Compound, Case, Theory, Remark, Result
the reaction CH3CH2I* → CH3CHI* + H* on Rh(111) precovered with 1.9 acac per nm², "1.57 nm² cell, acac: acetylacetonate", rev-vdW-DF2, -, "C-H bond length in the transition state (breaking bond) 1.32 Å; transition-state imaginary-mode wavenumber with immobile slab atoms, sign dropped 323 1/cm; transition-state net Bader charge of the adsorbate 0.27 e; zero-point vibrational energy correction to the forward reaction barrier -0.14 eV"
reaction Ir(C2H4)2(Cp)* → Ir(cyclo[CCHCHCHCH])(C2H4)2* + H* on Ir(211) precovered with 7.7 NH per nm², 1.82 nm² of surface per periodic cell, rev-vdW-DF2, -, "C-H bond length in the transition state (breaking bond) 1.35 Å; transition-state imaginary-mode wavenumber with immobile slab atoms, sign dropped 383 1/cm; transition-state net Bader charge of the adsorbate -0.04 e; zero-point vibrational energy correction to the forward reaction barrier -0.10 eV"
"surface reaction cyclo[CH₂CH₂CH₂CH₂CH]* -> cyclo[CH₂CH₂CH₂CHCH]* + H* on the (131) face of C54 TiSi₂, Si/Ti-terminated, in the a < b < c setting", -, rev-vdW-DF2, -, "C-H bond length in the transition state (breaking bond) 1.71 Å; transition-state imaginary-mode wavenumber with immobile slab atoms, sign dropped 558 1/cm; transition-state net Bader charge of the adsorbate -0.57 e; zero-point vibrational energy correction to the forward reaction barrier -0.15 eV"
CH₃CH₂CH₂* dissociation to CH₃CH₂CH* + H* on the Ti₅Si₃(0001) surface exposing both Si and Ti, -, rev-vdW-DF2, "the program warned about an electronic state; the barrier may be too low, as DFT didn't follow the whole path", "C-H bond length in the transition state (breaking bond) 1.95 Å; transition-state imaginary-mode wavenumber with immobile slab atoms, sign dropped 565 1/cm; zero-point vibrational energy correction to the forward reaction barrier -0.18 eV"
CH₃NCH₂(a) → CH₃NCH(a) + H(a) on the Pt(111) facet, -, rev-vdW-DF2, -, "C-H bond length in the transition state (breaking bond) 1.30 Å; transition-state imaginary-mode wavenumber with immobile slab atoms, sign dropped 269 1/cm; transition-state net Bader charge of the adsorbate 0.03 e; zero-point vibrational energy correction to the forward reaction barrier -0.17 eV"
the reaction Ru(EtCp)(dmpd)* → Ru(cyclo[C(CH2CH3)CCHCHCH])(dmpd)* + H* on Ru(10-15) precovered with 5.9 CO per nm², "1.69 nm² cell, dmpd: 2,4-dimethylpentadienyl", rev-vdW-DF2, "the barrier may be too high, as the path starts above the reactants' lowest state", "C-H bond length in the transition state (breaking bond) 1.56 Å; transition-state imaginary-mode wavenumber with immobile slab atoms, sign dropped 669 1/cm; transition-state net Bader charge of the adsorbate -0.34 e; zero-point vibrational energy correction to the forward reaction barrier -0.15 eV"
reaction Co(iPr-dad)2* → Co(CH3CH(CH3)NCHCNCH(CH3)CH3)(iPr-dad)* + H* on Si-terminated CoSi2(111) precovered with 4.0 CH3 per nm², "1.49 nm² cell, iPr-dad: 1,4-diisopropyl-1,4-diazabutadiene", rev-vdW-DF2, "the layer rearranges into a higher form than its reference, and a lower one may exist", "C-H bond length in the transition state (breaking bond) 1.51 Å; transition-state imaginary-mode wavenumber with immobile slab atoms, sign dropped 829 1/cm; transition-state net Bader charge of the adsorbate -0.44 e; zero-point vibrational energy correction to the forward reaction barrier -0.20 eV"
the reaction dmap* → CH3N(CH3)CH2C(CH3)O* + H* on Ni-terminated δ-Ni2Si(100) (axes b < a < c) precovered with 15.3 Si per nm², "1.05 nm² cell, dmap: 1-dimethylamino-2-propoxide", rev-vdW-DF2, a structure isn't fully relaxed, "C-H bond length in the transition state (breaking bond) 1.95 Å; transition-state imaginary-mode wavenumber with immobile slab atoms, sign dropped 454 1/cm; transition-state net Bader charge of the adsorbate -1.28 e; zero-point vibrational energy correction to the forward reaction barrier -0.24 eV"
Ni(iPr-amd)2* → Ni(CH₃CH(CH₂)NC(CH₃)NCH(CH₃)CH₃)(iPr-amd)* + H* on Al/Ni-terminated NiAl(110) precovered with 3.0 C₂H₅ per nm², "1.64 nm² cell, iPr-amd: N,N'-diisopropylacetamidinate", rev-vdW-DF2, the surface itself rearranges, "C-H bond length in the transition state (breaking bond) 1.52 Å; transition-state imaginary-mode wavenumber with immobile slab atoms, sign dropped 1035 1/cm; transition-state net Bader charge of the adsorbate -0.54 e; zero-point vibrational energy correction to the forward reaction barrier -0.14 eV"
the reaction HCOOH* → COOH* + H* on Mo(110) precovered with 2.7 N(CH3)2 per nm², 1.12 nm² cell, rev-vdW-DF2, -, "C-H bond length in the transition state (breaking bond) 1.43 Å; transition-state imaginary-mode wavenumber with immobile slab atoms, sign dropped 548 1/cm; transition-state net Bader charge of the adsorbate -1.02 e; zero-point vibrational energy correction to the forward reaction barrier -0.13 eV"
*CCHCHCHC → *CCHCHCC + *H on Mo₅Si₃(110) (Si-terminated), -, rev-vdW-DF2, "the barrier may be too low, as DFT didn't follow the whole path; a much lower path may exist", "C-H bond length in the transition state (breaking bond) 1.83 Å; transition-state imaginary-mode wavenumber with immobile slab atoms, sign dropped 617 1/cm; transition-state net Bader charge of the adsorbate -3.05 e; zero-point vibrational energy correction to the forward reaction barrier -0.19 eV"
CH₃C(CH₂)NC(CH₂)NCH(CH₂)CH₂* → CH₂CH(CH₂)NC(CH₂)NC(CH₂)CH₂* + H* on the Ni/Si-terminated NiSi(010) surface (lattice parameters b < a < c), -, rev-vdW-DF2, -, "C-H bond length in the transition state (breaking bond) 1.54 Å; transition-state imaginary-mode wavenumber with immobile slab atoms, sign dropped 944 1/cm; transition-state net Bader charge of the adsorbate -2.69 e; zero-point vibrational energy correction to the forward reaction barrier -0.15 eV"